Simulation summary

harmonic transition-state theory on optB88-vdW//rev-vdW-DF2 gives the reaction Ru(cymene)(chd)* → Ru(cyclo[C(C(CH3)2)CHCHC(CH3)CHCH])(chd)* + H* on Ru(0001) precovered with 0.6 cymene per nm² (1.59 nm² cell, chd: 1,3-cyclohexadiene, cymene: p-cymene) (remark: the same calculation in rev-vdW-DF2 missed its lab check on clean surfaces' barriers; any barrier to entering the layer is left out; may be too fast, as any rise to the separated fragments isn't counted) a log₁₀ of the reaction probability per gas-surface collision at 300 °C, without blocking by the layer of 0.0.

ωB97M-V/C-PCM//B3LYP-D4 gives Ge–Si bond cleavage in Ge(GeH3)2(OH)-SiH3 (a cluster model of SiGe) by HF in aqueous solution (3 further explicit waters, etchant at 1 mol/L, direct path with no adduct) (remark: this method missed its lab check) a ΔG of the reactant complex vs. separated reactants (25 °C) of 25.7 kJ mol⁻¹, a ΔG‡ relative to separated reactants (Ge–F forming, Ge–Si breaking, 2 H transfers, 25 °C) of 165.8 kJ mol⁻¹ and a ΔG(separated reactants → product complex) at 25 °C of -0.5 kJ mol⁻¹.

r2SCAN+rVV10//rev-vdW-DF2 predicts that incoming O atom adsorbed on Ir(111) with 3.9 CH per nm² already on the surface (1.03 nm² cell) (remark: the same calculation in rev-vdW-DF2 missed its lab check on clean surfaces) has an energy of formation from H2O(g) and H2(g) of 0.69 eV and an adsorption energy relative to that on the clean surface (positive = destabilized) of 0.27 eV.

r2SCAN+rVV10 predicts that a 5-atom Co cluster on Si(111), with one CH3 on each top Si atom (lowest form found, unreacted with the surface) (remark: this method missed its lab check; may include a change of the surface itself; an atom lies within the surface; rests on an intact structure that is metastable against reacting with the surface) has an E_b = (E_slab + n E_atom − E_cluster/slab)/n of 2.82 eV and a fragmentation energy into adsorbed clusters of 3 and 2 atoms of -2.55 eV.

optB88-vdW//rev-vdW-DF2 predicts that H2 adsorbed on HfN(100) exposing both Hf and N atoms (remark: the same calculation in rev-vdW-DF2 missed its lab check on binding energies; the program warned about an electronic state) has a harmonic Gibbs free energy of adsorption at 10 Pa and 200 °C of 0.71 eV, a harmonic Gibbs free energy of adsorption at 10 Pa and 300 °C of 0.88 eV and a harmonic Gibbs free energy of adsorption at 10 Pa and 400 °C of 1.05 eV.

rev-vdW-DF2 gives the elementary step *CH + *O → *C + *OH over Pt(111) (remark: this method missed its lab check) an E_act vs. separately adsorbed reactants of 1.98 eV.

DFT-r2SCAN predicts that the N vacancy at the threading screw dislocation (TSD) with b = c in gallium nitride (GaN) [P6_3mc] (Burgers vector [0001], line along [0001], lowest core structure found, one defect per 10.4 Å of line) has a separation between the most favourable binding site and the centre of the dislocation core in charge state +1 of 0.5 angstrom and an excess Voronoi volume, in the undecorated dislocation core, of the lowest-energy site for defect charge +1 of -3.9 %.

rev-vdW-DF2 gives an adlayer of atomic Si on Mo/Si-terminated tetragonal MoSi2(110) (1.25 nm² cell) (remark: lies above a mixture of thinner and denser layers in rev-vdW-DF2) an electron work function at a surface coverage of 5.6 nm⁻² of 4.79 eV, a mean Bader charge per adsorbate at 5.6 per nm² of -0.01 e, an electron work function at a surface coverage of 8.0 nm⁻² of 4.61 eV and a mean Bader charge per adsorbate at 8.0 per nm² of -0.04 e.

rev-vdW-DF2 gives SiH3SiHSiH3 adsorbed on the Si-terminated C54-TiSi2(111) surface precovered with 8.8 Si atoms/nm² (1.36 nm² cell) a Bader charge on the adsorbate (net) of 0.19 e, a ΔΦ_ads of -0.29 eV and a top harmonic vibrational frequency of the adsorbed species of 2160 cm-1.

DFT-r2SCAN gives a Zn atom (bonded to 4 O; 2.38 Å from the defect) at interstitial H (charge +1; as a hydroxyl; nearest metals Zn at 2.4 Å, Zn at 2.4 Å, Ga at 2.7 Å, In at 2.9 Å and Zn at 3.4 Å) in InGaZnO4 (amorphous, low density, 4.75 g/cm³) (remark: not checked against measurements; a learned potential made the glass; without the cell's charged background, about 0.2 eV higher per unit of positive charge; with the core hole its sign may differ) an initial-state Zn 1s core-level binding energy shift relative to the Zn average in the defect-free film of 0.50 eV and a defect-induced initial-state shift in the Zn 1s binding energy of the same atom of 0.49 eV.

transition-state theory with Eckart tunneling on CCSD(T)//ωB97X-D3(BJ) predicts that the gas-phase reaction between CoCl2 and CH3 yielding CoCl and CH3Cl by abstraction (remark: not checked against measurements; part of the path wasn't followed, so the barrier may be higher; its basis overbinds saddles with such heavy atoms, so the barrier is probably too low) has a log₁₀ of the rate coefficient in cm³ molecule⁻¹ s⁻¹ at 100 °C in the high-pressure limit of -19.5, a log₁₀ of the rate coefficient in cm³ molecule⁻¹ s⁻¹ at 200 °C in the high-pressure limit of -17.3, a log₁₀ of the rate coefficient in cm³ molecule⁻¹ s⁻¹ at 300 °C in the high-pressure limit of -15.9 and a log₁₀ of the rate coefficient in cm³ molecule⁻¹ s⁻¹ at 400 °C in the high-pressure limit of -15.0.

ωB97X-D3(BJ) gives gaseous Nb(NH2)⁺ (quartet, cation of: amidoniobium) a harmonic frequency 1 of 6 (lowest to highest) of 488 cm-1, a harmonic frequency 2 of 6 (lowest to highest) of 686 cm-1, a harmonic frequency 3 of 6 (lowest to highest) of 731 cm-1, a harmonic frequency 4 of 6 (lowest to highest) of 1586 cm-1, a harmonic frequency 5 of 6 (lowest to highest) of 3496 cm-1 and a harmonic frequency 6 of 6 (lowest to highest) of 3572 cm-1.

r2SCAN + Boltzmann transport with a constant relaxation time gives InSr [Fdd2] (r2SCAN structure, axes c < a < b) (remark: this method missed its lab check on Hall coefficients for a constant mean free path; its Fermi surface is small, so slight doping could change this greatly; so anisotropic that a polycrystal's value can lie far from the mean) an ordinary low-field Hall coefficient R_H for B ∥ a at 295 K (negative for electrons) of -17.2 ×10⁻¹⁰ m³/C, an ordinary R_H (B ∥ b, B → 0, 295 K) of 45.8 ×10⁻¹⁰ m³/C, a R_H (ordinary, B → 0, B ∥ c, T = 295 K, negative if electron-like) of -75.2 ×10⁻¹⁰ m³/C and an ordinary R_H at 295 K (low-field limit, directional average, negative if electron-like) of -15.5 ×10⁻¹⁰ m³/C.

DFT-HSE06 predicts that Y adatom on free-standing monolayer 2H-MoS2 (remark: a further charge may be stable) has a thermodynamically stable charge state with the Fermi level at mid-gap of 1 e, a maximum stable charge state of 2 e and a most negative stable charge state of 0.00 e.

B2GP-PLYP-D3(BJ)//ωB97X-D3(BJ) gives the gas-phase ion-pair formation e⁻ + SiMe3(NEtMe) → SiMe3⁻ + NEtMe⁺ (rearranged) + e⁻ (remark: not checked against measurements) a minimum energy thermochemically required for the reaction at 0 K of 8.41 eV.

scalar-relativistic MP2 predicts that an isolated pair of neutral P and Ca atoms (lowest electronic state found, relative to the separate atoms) (remark: not checked against measurements) has an interaction energy at a separation of 0.15 Å of 10547.3 eV, an interaction energy at a separation of 0.2 Å of 6047.9 eV, an interaction energy at a separation of 0.25 Å of 3833.6 eV, an interaction energy at a separation of 0.3 Å of 2644.0 eV, an interaction energy at a separation of 0.35 Å of 1845.0 eV and an interaction energy at a separation of 0.4 Å of 1302.3 eV.

ωB97M-V//r2SCAN+rVV10 gives bis(ethylcyclopentadienyl)ruthenium adsorbed on a full inhibitor layer of acetylacetone (enol) (bound by Hacac + NH2* → C5H7O2* + NH3; 3.4 per nm²) on amorphous Si3N4 with 4.3 NH2 and 4.3 NH per 100 Å² of surface (1.16 nm² cell) (remark: not checked against measurements; one patch of a glass that a learned potential made; the slab has a lower form) a molecular ΔE_ads (negative for binding) of -0.89 eV.

r2SCAN+rVV10 gives monoclinic (P21/c) HfO2 with Pb on 9.38% of the cation sites and compensating vacancies on 4.69% of the O sites (stress-free, one quasi-random Hf29Pb3O61 cell) (remark: not checked against measurements) a tr(ε_∞)/3 of 4.84.

r2SCAN with semicore states predicts that a Ga atom (bonded to 4 O at 1.82 to 1.90 Å) in amorphous In-Ga-Zn-O (In:Ga:Zn = 1:3:2) (defect-free, quenched sample 7) (remark: such values missed their lab check; a learned potential made the glass) has a C_Q (e²qQ/h) of ⁷¹Ga of 18.4 MHz.

DFT-HSE06 predicts that a Si dangling bond backed by two Si and one O near the SiO2/Si0.75Ge0.25(001) interface, with the Si0.75Ge0.25 strained to Si (0.7 Å into the Si0.75Ge0.25 from interface 2, total charge 0, reaction: Si• + H2O → Si-OH + H) (remark: one path at one site in one model; the released atom ends up bonded, not free; an end point may not be fully relaxed; more than one step, with one saddle converged; not checked against measurements) has a TS energy referenced to the separated reactants, neutral dangling bond and gas-phase H2O of 1.11 eV.

rev-vdW-DF2 predicts that W(NtBu)2(NMe2)2 adsorbed on bare Cu(111) (coverage 0.67 per nm², intact) (remark: the same calculation in r2SCAN+rVV10 missed its lab check) has an adsorption energy, defined as E(adsorbate/surface) − E(surface) − E(free adsorbate) of -1.20 eV.

DFT-HSE06 predicts that a N interstitial (N_i) in normal spinel magnesium aluminate (remark: a lower state may be missing; this method missed its lab check on levels) has a photoluminescence linewidth at 300 K for recombination of a valence-band hole with the defect in charge state -1 of 0.95 eV.

PBEsol on HSE06 geometries predicts that Nb on Hf's site in monoclinic HfO2 [P21/c] (charge -1, spin 1, about C1 symmetry, nucleus: Hf with 7 O at 2.06 to 2.25 Å, 3.38 Å from the atom with the most spin) (remark: hardly checked against measurements for such a metal; the isotropic part lacks core polarization) has a ¹⁷⁷Hf isotropic hyperfine parameter a_iso of 5.40 MHz and a dipolar ¹⁷⁷Hf hyperfine coupling constant T (A∥ = a_iso + 2T) of 0.35 MHz.

r2SCAN on r2SCAN+rVV10 geometries gives a Cl atom (bonded to Hf; accepting an H bond from O; Cl-Hf 2.41 Å; one of 2 alike) of intact adsorbed HfCl4 on (101)-oriented α-cristobalite SiO2 with a single-silanol surface concentration of 4.9 × 10¹⁴ cm⁻² (coverage 0.61 per nm²) a ground-state partial charge on Cl from Bader analysis of -0.66 e, a final-state Bader charge of Cl, including the core-hole charge of 0.06 e and a core-hole-induced increase in the adsorbate's Bader electron count (overestimates CT) of 0.10.

r2SCAN+rVV10 predicts that wurtzite Al0.83Sc0.17N alloyed with Gd at 8.33% of the cation sites (stress-free, one quasi-random Al36Sc8Gd4N48 cell, lowest unconstrained path found for polarization reversal in 48 formula units) (remark: not checked against measurements) has a ferroelectric switching barrier of 63.4 meV per formula unit.

B2GP-PLYP-D3(BJ)//ωB97X-D3(BJ) gives PH(SiH3) → P(SiH3) + H (gas phase) (remark: not checked against measurements) an energy required to break the bond at T = 0 K of 3.17 eV.

ωB97M(2)//PBE0-D3(BJ) predicts that the gas-phase reaction ZnCl2(NMe3) → ZnCl2 + NMe3 (remark: not checked against measurements) has a BDE_298 of 107.0 kJ mol⁻¹.

ωB97M-V//r2SCAN+rVV10 predicts that methylsilane adsorbed on Ge(100)-(2×1) with two H per dimer, one on each dimer atom (1.28 nm² cell) (remark: not checked against measurements) has a molecular ΔE_ads (negative for binding) of -0.34 eV.

r2SCAN with semicore states predicts that a Zn atom (bonded to 4 O at 1.86 to 2.05 Å) in a-InZnO (In:Zn = 1:1) (defect-free, quenched sample 1) (remark: such values missed their lab check; a learned potential made the glass) has a ⁶⁷Zn quadrupole coupling C_Q (eQV_zz/h) of -18.8 MHz.

ωB97M-V//ωB97X-D3(BJ) predicts that the gas-phase reaction Ru(C2H5)Cp(CO) + Si(OH)3(Si(OH)3) → Ru(Si(OH)3)2(C2H5)Cp(CO) (second reactant: a molecular model of an oxygen vacancy, which is an Si-Si bond; surface modeled: silica) has a transmission coefficient κ (Eckart tunneling, highest TS, 100 °C) of 1, a transmission coefficient κ (Eckart tunneling, highest TS, 200 °C) of 1, a transmission coefficient κ (Eckart tunneling, highest TS, 300 °C) of 1 and a transmission coefficient κ (Eckart tunneling, highest TS, 400 °C) of 1.

scalar-relativistic MP2 gives a free pair of neutral iron and palladium atoms (lowest electronic state found, relative to the separate atoms) (remark: not checked against measurements) an interaction energy at a separation of 1.8 Å of 0.692 eV and an interaction energy at a separation of 2 Å of -1.100 eV.

PBE0-D3(BJ)/SMD//B3LYP-D4 predicts that In–Sb bond cleavage in InCl2(H2O)-SbH2 (a cluster model of InSb) by HF in aqueous solution (3 further explicit waters, etchant at 1 mol/L, a path on which the metal first binds the new group) (remark: this method missed its lab check; the vibrations don't confirm a saddle; includes the metal's uptake of water; the metal may hold too few waters) has a TS3 free energy vs. free reactants (In-Sb bond rupture, 25 °C) of 71.0 kJ mol⁻¹.